DFT results

[HSE06 hybrid DFT] TiTeSe4 (C2/m): calculated direct gap Eg^dir = 0.55 eV, calculated energy gap including spin-orbit interaction = 0.32 eV, calculated spin-orbit-corrected direct band-gap energy = 0.44 eV
[r2SCAN meta-GGA] ZnPdRh2O6 (Cmmm): volumetric mass density = 7.17 g/cm3
[r2SCAN meta-GGA] Y3CrSe6 (Pnnm): Js = 0.15 T
[r²SCAN+rVV10] NiTe2 (P6_3mc) (remark: metallic, and in good metals electrons carry most of the heat): ratio of bulk modulus to shear modulus = 3.30, longitudinal wave speed cL = 3.03 km s⁻¹, transverse wave speed cT = 1.41 km s⁻¹, mean acoustic wave velocity = 1.59 km s⁻¹, T_Debye = 165 K, lower limit of lattice thermal conductivity = 0.40 W/m-K